DFT results

Crystal	Case	Method	Remark	Quadrupole coupling eQVzz/h of ¹⁰¹Ru [MHz]
silicon	ruthenium interstitial, charge -1, spin 1/2, about D2d symmetry, nucleus: Ru with 10 Si at 2.44 to 2.73 Å, part of the defect and with the most spin	DD-PBE0 on HSE06 geometries	not checked against measurements	-71.7